First-principles data

| Formula | System | Functional | Remark | ⁶⁹Ga A-tensor eigenvalue of least magnitude [MHz] | ⁶⁹Ga A-tensor eigenvalue of intermediate magnitude [MHz] | Largest-magnitude principal value of the ⁶⁹Ga hyperfine tensor [MHz] |
|---|---|---|---|---|---|---|
| α-gallium nitride | As<sub>N</sub>–Fe<sub>Ga</sub> center, charge -1, spin 2, about C1 symmetry, nucleus: Ga with 4 N at 1.90 to 1.96 Å, 3.23 Å from the atom with the most spin | HSE06 | the isotropic part lacks core polarization | 10.8 | 11.5 | 13.5 |